compound	case	functional	remark	result
Si(111), with one F on each top Si atom	etch step F2(g) → F (on a further Si) + F (on its neighbour Si and a further Si), with the surface's Si-Si parted (the first reaction of F2 near the Si-Si back bond of (*Si)3SiF), 1.15 nm² cell	transition-state theory on RPBE//r2SCAN+rVV10	r2SCAN+rVV10 missed its lab check on barriers; another bond may react more easily	log10 of the rate in s⁻¹ at which a free site reacts over the barrier with the gas at 1 Torr, 25 °C -6.7; log10 of the rate in s⁻¹ at which a free site reacts over the barrier with the gas at 1 Torr, 250 °C -2.4; log10 of the rate in s⁻¹ at which a free site reacts over the barrier with the gas at 1 Torr, 600 °C 0.0
(101)-oriented α-cristobalite SiO2 with 4.9 single surface silanol groups per square nanometer	etch step (*O)2SiF2 + NH3(g) → (*O)SiF2(NH2) + *OH (NH3 breaking the Si-O back bond; once the site has reacted with 1 HF), A_cell = 1.63 nm²	transition-state theory on RPBE//r2SCAN+rVV10	r2SCAN+rVV10 missed its lab check on barriers	log base 10 of the number of barrier crossings per second per open site from the gas at 25 °C and 1 Torr -18.9; log base 10 of the number of barrier crossings per second per open site from the gas at 250 °C and 1 Torr -10.0; log base 10 of the number of barrier crossings per second per open site from the gas at 600 °C and 1 Torr -5.2; log base 10 of the per-second reaction rate constant of the adsorbed species at 25 °C -14.1; log base 10 of the per-second reaction rate constant of the adsorbed species at 250 °C -3.0; log base 10 of the per-second reaction rate constant of the adsorbed species at 600 °C 2.9